Simulation summary

crystal, system, theory, remark, solution energy (taking up monoclinic NbON and giving off monoclinic ZrO2) [eV per Nb], change on doping in the vacuum-level step (face near the dopants minus far face) [eV]
free-standing (100) slab of polar orthorhombic (Pca21) ZrO₂ with 6 cation layers, "polar axis c, 1×2 cell, bare, 1 Nb for Zr and 1 N for O per 51 Å² cell, dopants in the second cation layer", r²SCAN on r²SCAN+rVV10 geometries, not checked against measurements, 0.334, -0.15